At the PBEsol on r²SCAN geometries level, Zn on Ni's site in amorphous Ni50Zr50 (mean over sites) (remark: the same calculation in r2SCAN missed its lab check; a learned potential made the glass; only 1 site gave a value; sites were chosen for an easy hop of the host's atom) shows a vacancy-hop activation energy relative to Ni self-diffusion (migration barrier difference minus binding energy) of -0.04 eV.
According to HSE06 ΔSCF on r²SCAN geometries, substitutional N on the P site adjacent to a P vacancy in InP (charge -1, atom: In with 1 N at 2.28 Å, 2 P at 2.63 to 2.76 Å and 1 In at 3.10 Å, 2.3 Å from the defect) (remark: such values missed their lab check, which had only other elements; one k-point can split like atoms by about 0.3 eV) has a binding-energy shift of the In 3d photoemission peak from its position in the defect-free material of -0.45 eV.
According to DFT-r2SCAN, Li-P codoped zincblende GaN with 4.17% and 4.17% of the cations replaced, respectively (σ = 0, single SQS configuration, Ga44Li2P2N48) (remark: not checked against measurements) has an a-axis lattice constant of 4.483 angstrom.
According to r²SCAN+rVV10, the band of the bend of OH bonded to Si (the lower in wavenumber of 2 such; one mode per cell) at the reacting site before the step O-Ru(C5H5)* + H2O → O-Ru(OH)* + CpH (earlier: RuCp2 binds at O-H and loses Cp as CpH) on alpha-cristobalite SiO2 (101) surface carrying 4.9 × 10¹⁴ single silanols/cm² (lateral cell size 1.6 nm²) (remark: such values missed their lab check in r2SCAN+rVV10) has a harmonic frequency of 986 cm⁻¹.
According to DFT-r2SCAN, an O atom (bonded to 2 In and 2 Zn at 2.05 to 2.16 Å) in amorphous In-Ga-Zn oxide (In:Ga:Zn = 2:1:2) (defect-free, quenched sample 7) (remark: such values missed their lab check; a learned potential made the glass; the sign means little, as η is near 1) has an electric quadrupole coupling constant C_Q of the O-17 nucleus of -2.37 MHz and an electric-field-gradient (EFG) asymmetry η of 0.96.
At the DD-PBE0 on HSE06 geometries level, substitutional P on the Si site adjacent to substitutional Ti on the Hf site in zircon-type HfSiO4 (charge -2, spin 1/2, about C1 symmetry, nucleus: Ti with 7 O at 2.05 to 2.55 Å, part of the defect and with the most spin) (remark: transition-metal guests' couplings missed their lab check; much of the isotropic part may be the PAW potential's error; the orbital term is left out, and may be large) shows a ⁴⁷Ti Fermi contact term a_iso of 48.3 MHz.
According to r²SCAN+rVV10//rev-vdW-DF2, the reaction TiF4(g) + 1/2 H2(g) + NH3(g) → TiN(s) + 4 HF(g) (remark: this method missed its lab check, putting depositions too far uphill) has a reaction energy (electronic) of 2.87 eV, a Gibbs free energy change at 200 °C for gaseous reactants and products each at 1 bar of 2.00 eV, a Gibbs free energy change at 300 °C for gaseous reactants and products each at 1 bar of 1.83 eV and a Gibbs free energy change at 400 °C for gaseous reactants and products each at 1 bar of 1.65 eV.
According to PBEsol on r²SCAN+rVV10 geometries, a vacuum-separated ZrO2 (010) slab containing 6 cation planes and constructed from the non-centrosymmetric orthorhombic structure (space group Pca2_1) (polar c axis, 1 NH substituting for O per face in a 27 Å² surface cell) (remark: not checked against measurements; the bare film is only metastable) has a substitution energy relative to the clean slab, per O replaced by NH, with NH3 as reactant and H2O as by-product (negative if exothermic) of 1.316 eV.
According to LAK with a full core hole on r²SCAN geometries, an O atom (neighbours Ga at 1.89 Å (which has 4 O), Ga at 1.89 Å (4 O), Ga at 1.98 Å (5 O)) in amorphous indium-gallium oxide (1:1 In:Ga) (non-defective cell, melt-quench realization 7, spectrum broadened by 1 eV, photon energies calibrated using the experimental ZnO peak) (remark: not checked against measurements; a learned potential made the glass) has a maximum cross-section σ_max of the 1st of 2 O K-edge absorption peaks of 1.26 Mb and a cross section at the 2nd of 2 maxima in the O K-edge NEXAFS of 0.88 Mb.
According to DFT-PBEsol, antisite mixing between the sublattices of Ni3Al (Pm-3m, no. 221) (S = 0.74, where S = 1 is full order and S = 0 a random alloy, magnetic moments started ferromagnetic) has a closest Al···Al contact of 2.55 angstrom, a shortest Al–Ni distance of 2.33 angstrom and a closest Ni···Ni contact of 2.40 angstrom.
At the HSE06 on r²SCAN geometries level, an In atom (bonded to 6 O at 2.09 to 2.48 Å) in amorphous indium-zinc oxide (1:1 In:Zn) (pristine, quenched model 7) (remark: such values missed their lab check, which had only other elements; a learned potential made the glass) shows a ¹¹⁵In quadrupolar coupling constant C_Q of 266 MHz.
According to r²SCAN-D4/SMD//B3LYP-D4, the aqueous cleavage of the Si-N bond of Si(NH2)F2-NHSiH3 (a cluster model of silicon nitride) by F⁻ with NH4⁺ (3 further explicit waters, etchant at 1 mol/L, its parts already together, associative path) (remark: this method missed its lab check) has a G(reactant complex) − G(separated reactants) at 25 °C of 19.0 kJ mol⁻¹, a ΔG of the first intermediate (adduct) vs. separated reactants at 25 °C of -12.3 kJ mol⁻¹, a Gibbs energy ΔG of transition state 2 (transfer of hydrogen) relative to the infinitely separated reactants at 25 °C of -4.9 kJ mol⁻¹, a ΔG of the second intermediate vs. separated reactants (adduct, 25 °C) of -17.0 kJ mol⁻¹, a G(TS3) − ΣG(isolated reactants) for Si–O bond making with H transfer at 25 °C of 11.5 kJ mol⁻¹ and a Gibbs energy of the third reaction intermediate (adduct) minus the summed Gibbs energies of the individual reactants at 25 °C of -34.3 kJ mol⁻¹.
At the r²SCAN molecular dynamics level, one impact of a neutral 25 eV Ar atom on clean Si(100) surface with the p(2×2) buckled-dimer reconstruction (incident 30° off normal, on a line 0.69 Å from Si at the top and 1.27 Å from Si 1.4 Å below the top, slab at 0 K, depth measured down from the highest host atom, negative above it) (remark: one trajectory, not a mean) shows an increase in potential energy at t = 1.2 fs of 0.00 eV, an increase in potential energy at t = 7.1 fs of 0.16 eV, an increase in potential energy at t = 13.1 fs of 1.06 eV, an increase in potential energy at t = 19.2 fs of 3.75 eV, an increase in potential energy at t = 26.3 fs of 9.41 eV and an increase in potential energy at t = 37.7 fs of 7.07 eV.
According to r²SCAN+rVV10, the reaction Se-Se + HBr → Se-Br + H-Se of one molecule with one Se-Se bond in amorphous GeSe2 (at one 2.41 Å bond picked for a low transition state, with the attacked Se bonded to 1 Ge and 1 Se, and the leaving Se to 1 Ge and 1 Se at an angle of 86° to the bond, at the transition state) (remark: a learned potential made the glass) has an imaginary-mode wavenumber with the rest of the host held rigid of 58 cm⁻¹, a distance of the leaving Se from the Se under attack of 3.61 angstrom, a distance of the molecule's bromine atom from the attacked selenium atom of 2.83 angstrom, a separation between the incoming molecule's Br and the transferred H of 2.36 angstrom and a distance of the transferred hydrogen atom from the leaving selenium atom of 1.48 angstrom.
At the r²SCAN ΔSCF on r²SCAN+rVV10 geometries level, an N atom (in H3N2; bonded to 2 H and N, and to Ag of the surface) of the adsorbed product of the step N2H4 → NHNH2* + H* (N2H4 dissociates at a bond to H) on adsorbate-free Ag (111) facet (adsorbate coverage of 0.87 per nm²) (remark: the product may have lower forms) shows an EB(N 1s) (EF = 0, calibrated to one experimental line) of 399.88 eV.
At the HSE06 ΔSCF on r²SCAN geometries level, Ca on Al's site next to Hf on Al's site in alpha-Al2O3 (R-3c) (charge -2, atom: O with 2 Al at 1.82 Å, 1 Ca at 2.08 Å and 1 Hf at 2.09 Å, 2.1 Å from the defect) (remark: such values missed their lab check) shows a binding-energy shift of the O 1s photoemission peak from its position in the defect-free material of -1.97 eV.
At the r²SCAN molecular dynamics level, one impact of a neutral 25 eV H atom on uncovered Ru(0001) substrate (normally incident, aimed 0.77 Å from a top-layer Ru atom and 1.30 Å from one 2.0 Å deep, substrate temperature 0 K, depths relative to the highest substrate atom, negative above it) (remark: one trajectory, not a mean; leaves out the loss to the electrons, which may be larger) shows an E_kin of the projectile at 5.7 fs of 25.61 eV, an E_kin of the projectile at 6.6 fs of 24.16 eV, an E_kin of the projectile at 7.7 fs of 6.40 eV, an E_kin of the projectile at 7.8 fs of 7.92 eV, an E_kin of the projectile at 9.8 fs of 22.30 eV and an E_kin of the projectile at 11.7 fs of 26.48 eV.
At the detailed balance with unit sticking on RPBE//rev-vdW-DF2 level, the RuCl4 adsorbate on the Al/Ru-terminated RuAl(110) facet (remark: the same calculation in rev-vdW-DF2 missed its lab check on binding energies) shows a log10 of the desorption rate constant in s⁻¹ at 200 °C of -23.7, a log10 of the desorption rate constant in s⁻¹ at 300 °C of -16.4 and a log10 of the desorption rate constant in s⁻¹ at 400 °C of -11.3.
According to rev-vdW-DF2, the reaction 92/5 Ti5Si3(s) + Ti(N(CH3)2)4(g) → 69/5 Ti5Si4(s) + 12 TiH2(s) + 8 TiC(s) + 4 TiN(s) (remark: this method missed its lab check, putting depositions too far uphill) has a reaction energy (electronic) of -28.80 eV, a Gibbs free energy change at 200 °C for gaseous reactants and products each at 1 bar of -27.47 eV, a Gibbs free energy change at 300 °C for gaseous reactants and products each at 1 bar of -26.80 eV and a Gibbs free energy change at 400 °C for gaseous reactants and products each at 1 bar of -26.11 eV.
At the LAK on r²SCAN geometries level, a Zn atom (bonded to 4 O; 3.81 Å from the defect) at an O vacancy holding one H (charge +1; as H on metal; the missing O was bonded to 4 Zn; nearest metals Zn at 1.6 Å, Zn at 2.0 Å, Zn at 2.1 Å, Zn at 2.9 Å and Zn at 3.5 Å) in amorphous gallium-zinc oxide (1:5 Ga:Zn) (remark: such values missed their lab check; a learned potential made the glass) shows a ⁶⁷Zn NMR quadrupolar coupling parameter C_Q of 28.6 MHz.
According to r²SCAN+rVV10//rev-vdW-DF2, atomic Cl adsorbed on Co/Si-terminated CoSi(100) precovered with 3.4 N(CH3)2 per nm² (1.17 nm² cell) (remark: the same calculation in rev-vdW-DF2 missed its lab check on clean surfaces; the slab's lower magnetic state isn't used) has an E_ads (negative if bound) of -3.72 eV and an E_ads − E_ads(clean surface), positive if weaker of -0.17 eV.
At the PBEsol on rescaled r²SCAN geometries level, a freestanding 3.92-nm-thick (0001)-oriented thin film of Ta2N (P-3m1, no. 164) (24 atomic planes, both surfaces ending in Ta 1.26 Å above the adjacent N plane as cut) shows a g(EF), electronic density of states per atom at the Fermi level of 0.371 states/(eV atom).
According to rev-vdW-DF2, CFC(O)O adsorbed on Ir(100) has a total net Bader charge summed over the adsorbate atoms of -0.80 e, a work-function difference between the surface with and without the adsorbate, one adsorbate per 1.19 nm² of 0.53 eV and a largest harmonic frequency of the adsorbed species of 1753 cm⁻¹.
According to DFT-HSE06, Ni on Ti's site in rutile TiO2 (P42/mnm) (charge +1, spin 1/2, about C1 symmetry, nucleus: Ti with 6 O at 1.82 to 2.24 Å, 2.24 Å from the atom with the most spin) (remark: this charge is never the stable one; the ground state is unsure) has a ∫(ρ↑ − ρ↓) dV over the atom's Voronoi cell of -0.014 electrons, a s-orbital spin population in the atom's PAW sphere of -0.001 electrons, a l = 1 component of the spin population in the atom's PAW sphere of -0.002 electrons and a d contribution to the site's PAW-sphere spin magnetisation of -0.013 electrons.
At the DFT-HSE06 level, a substitutional In impurity in cubic diamond (C) (charge +1, spin 1, about C3v symmetry, nucleus: In with 12 C at 1.88 to 2.59 Å, part of the defect, 1.93 Å from the atom with the most spin) (remark: the isotropic part lacks core polarization) shows a smallest-magnitude principal component of the indium-115 hyperfine interaction of -329 MHz, an A(¹¹⁵In) principal value (second largest in magnitude) of -329 MHz and a ¹¹⁵In hyperfine A-tensor eigenvalue with the largest absolute value of -565 MHz.
At the r²SCAN+rVV10 level, polar orthorhombic (Pca21) HfO2 with Sn on 6.25% of the cation sites (clamped to the polar phase's (001) plane at -2% biaxial strain, in its own lowest orientation, one quasi-random Hf30Sn2O64 cell) (remark: not checked against measurements) shows an energy relative to the polar orthorhombic Pca2_1 film of -22.7 meV per formula unit.
At the DFT-r2SCAN level, N on O's site next to Zn on Ga's site in beta-Ga2O3 (C2/m) (in its lowest form at each charge) (remark: the pair may not be bound; the supercell may bias an open shell's anisotropy; not checked against measurements) shows a slope of defect formation energy vs. (001) biaxial tensile strain, charge state -1, Fermi level at VBM of -129 meV/% and a rate of change of formation energy with axial tensile strain, stress applied along [100] only, charge -1, electron chemical potential at the valence band maximum of -28 meV/%.
At the DFT-HSE06 level, substitutional N on an O site near the amorphous Al2O3/amorphous InGaZn4O7 interface (distance to interface 1 = 2.2 Å, in a-InGaZn4O7, Zn coordination number 4) (remark: one site in one model; this method missed its lab check) shows an isotropic 14N hyperfine parameter at the most spin-polarized atom in charge state +2 of 41.7 MHz.
At the DFT-r2SCAN level, an O atom (bonded to 3 In and 1 Zn; to 3 In without the defect; 3.69 Å from the defect) at interstitial H (charge -1; as a hydroxyl; nearest metals Zn at 2.3 Å, Zn at 2.6 Å, In at 2.7 Å, In at 2.7 Å and In at 3.0 Å) in amorphous indium-zinc oxide (5:1 In:Zn) (remark: such values missed their lab check; a learned potential made the glass; it may ionize in a larger cell; metals trap two of the electrons, and in HSE06 such forms are almost never as stable as charge +1; includes a lasting rearrangement of the glass) shows an electric quadrupole coupling constant C_Q of the O-17 nucleus of 4.20 MHz and an electric-field-gradient (EFG) asymmetry η of 0.34.
At the DFT-PBEsol level, Pca2₁ HfO2 with 12.5% Gd on cation sites, compensated by vacancies on 3.12% of O sites (uniform switching with polar-spacer interchange, (001) film, ε_biax = +2%, one quasirandom Hf28Gd4O62 cell) (remark: the same calculation in r2SCAN+rVV10 missed its lab check; real films switch at far lower fields) shows an intrinsic coercive field for forward switching, from the steepest slope of the energy path of 32.6 MV/cm and a theoretical intrinsic coercivity from the steepest slope of the polarization-reversal path, backward of 5.6 MV/cm.
At the DFT-r2SCAN level, La,H-codoped polar orthorhombic ZrO2 (Pca2₁) with La on 3.12% of cation sites and H on 1.56% of anion sites (σ = 0, single SQS configuration, Zr31LaO63H) (remark: not checked against measurements) shows a one third of the trace of the optical dielectric tensor of 5.03.
At the RPBE on rescaled r²SCAN geometries level, a freestanding 3.11-nm-thick (110)-oriented thin film of CuAl2 (I4/mcm, no. 140) ([1-1-1] transport at 300 K, 29-atomic-layer slab with two Al-terminated surfaces, each cleaved 1.35 Å above the underlying Al layer, top side carrying an ordered N adlayer of 4.9 × 10¹⁴ atoms/cm²) (remark: not checked against measurements) shows a ballistic Landauer conductance per width of 23.9 G₀/nm, a specific ballistic conductance Gb/A of 0.585 ×10¹⁵ S/m², a specific ballistic conductance (G/A) divided by its bulk value of 0.602, a σ/σ_bulk (same constant τ) of 0.414 and a fraction of the adsorbate-free film's ballistic conductance along the same lattice direction of 0.730.